## GaSeI (Pca21)
r2SCAN+rVV10 results
theoretical lowest direct bandgap: 2.39 eV
theoretical energy gap including spin-orbit interaction: 2.12 eV

## rhombohedral pyrochlore Zn2La3Sb3O14
HSE results
theoretical lowest direct bandgap: 4.00 eV
theoretical energy gap including spin-orbit interaction: 3.99 eV
theoretical lowest direct bandgap including spin-orbit interaction: 3.99 eV

## orthorhombic tetraphosphorus trisulfide (P4S3) (Pnma, orthorhombic)
HSE results
theoretical lowest direct bandgap: 3.28 eV
theoretical energy gap including spin-orbit interaction: 3.24 eV

## orthorhombic C4H10N2O2 (Pnma, orthorhombic)
HSE results
theoretical lowest direct bandgap: 6.12 eV
theoretical energy gap including spin-orbit interaction: 6.12 eV

## CaPtGeO6 (P-31c)
HSE results
theoretical lowest direct bandgap: 0.77 eV

## rhombohedral Cr2ScBiO6 (R3, rhombohedral)
HSE results
theoretical lowest direct bandgap: 3.70 eV
theoretical energy gap including spin-orbit interaction: 3.54 eV

## triclinic CrCoF6 (P-1, triclinic)
HSE results
theoretical lowest direct bandgap: 2.59 eV

## orthorhombic TiCrCuS4 (Pnma, orthorhombic)
r²SCAN results
theoretical lowest direct bandgap: 0.49 eV

## monoclinic TiSi2O6 (C2/c, monoclinic)
HSE results
theoretical lowest direct bandgap: 5.25 eV
theoretical energy gap including spin-orbit interaction: 5.22 eV

## monoclinic SrTiP2O8 (C2/c, monoclinic)
HSE results
theoretical lowest direct bandgap: 4.56 eV
theoretical energy gap including spin-orbit interaction: 4.54 eV
observed: SrTiP2O8 (phase not stated): optical gap = 3.6 eV (UV absorption edge, UV-Vis absorption)

## orthorhombic praseodymium metaphosphate (PrP3O9) (C2221, orthorhombic)
HSE results
remark: 4f levels left out
theoretical lowest direct bandgap: 7.47 eV

## olivine lithium ferrophosphate
HSE results
theoretical lowest direct bandgap: 4.10 eV

## tetragonal Cu2BiLaO2S2 (P4mm, tetragonal)
HSE results
theoretical lowest direct bandgap: 1.44 eV
theoretical energy gap including spin-orbit interaction: 1.15 eV
theoretical lowest direct bandgap including spin-orbit interaction: 1.18 eV

## monoclinic Y2CeLi3Se6 (C2/m, monoclinic)
HSE results
theoretical lowest direct bandgap: 2.87 eV

## RbAgSbCl6 (P312)
HSE results
theoretical lowest direct bandgap: 0.99 eV
theoretical energy gap including spin-orbit interaction: 0.95 eV

## trigonal NaRbGeF6 (P312, trigonal)
HSE results
theoretical lowest direct bandgap: 8.54 eV
theoretical energy gap including spin-orbit interaction: 8.49 eV

## trigonal CdCa2Cs3F9 (P-3m1, trigonal)
HSE results
theoretical lowest direct bandgap: 7.93 eV
theoretical energy gap including spin-orbit interaction: 7.82 eV

## Rb2ZnSeS (P21/m)
HSE results
theoretical lowest direct bandgap: 2.25 eV
theoretical energy gap including spin-orbit interaction: 2.25 eV

## C3H4Cl2N4O4 (Cc)
r2SCAN+rVV10 results
theoretical lowest direct bandgap: 2.12 eV

## orthorhombic K3CsSe2 (Pmc21, orthorhombic)
HSE results
theoretical lowest direct bandgap: 3.01 eV
theoretical energy gap including spin-orbit interaction: 2.94 eV

## RaSrF4 (I41/amd)
HSE results
theoretical lowest direct bandgap: 8.38 eV
theoretical energy gap including spin-orbit interaction: 7.89 eV
theoretical lowest direct bandgap including spin-orbit interaction: 8.02 eV

## rhombohedral V2Ba3S8 (R-3m, rhombohedral)
HSE results
theoretical lowest direct bandgap: 2.37 eV
theoretical energy gap including spin-orbit interaction: 2.12 eV

## monoclinic lithium manganese hydroxysulfate (LiMn(SO4)(OH)) (P21/c, monoclinic)
HSE results
theoretical lowest direct bandgap: 5.41 eV

## triclinic Mn2HgTlCl8 (P-1, triclinic)
HSE results
theoretical lowest direct bandgap: 0.53 eV
theoretical energy gap including spin-orbit interaction: 0.47 eV

## monoclinic BiICl2 (C2/m, monoclinic)
HSE results
theoretical lowest direct bandgap: 3.41 eV
theoretical energy gap including spin-orbit interaction: 2.26 eV
theoretical lowest direct bandgap including spin-orbit interaction: 2.35 eV

## orthorhombic ZnAgLiF4 (Imma, orthorhombic)
HSE results
theoretical lowest direct bandgap: 3.87 eV
theoretical energy gap including spin-orbit interaction: 3.72 eV

## triclinic C6H8N12Zn (P-1, triclinic)
HSE results
theoretical lowest direct bandgap: 4.54 eV
theoretical energy gap including spin-orbit interaction: 4.52 eV

## triclinic C20H16 (P-1, triclinic)
r2SCAN+rVV10 results
theoretical lowest direct bandgap: 3.03 eV

## Rb3SmV2O8 (P-3m1)
HSE results
remark: 4f levels left out
theoretical lowest direct bandgap: 5.08 eV

## triclinic C14H18N2S6 (P-1, triclinic)
HSE results
theoretical lowest direct bandgap: 1.79 eV
theoretical energy gap including spin-orbit interaction: 1.67 eV

## HfSnSi2O7 (C2)
HSE results
theoretical lowest direct bandgap: 4.16 eV
theoretical energy gap including spin-orbit interaction: 4.13 eV
theoretical lowest direct bandgap including spin-orbit interaction: 4.13 eV

## BaUHfS6 (P-31c)
r2SCAN+rVV10 results
theoretical lowest direct bandgap: 1.23 eV
theoretical energy gap including spin-orbit interaction: 1.03 eV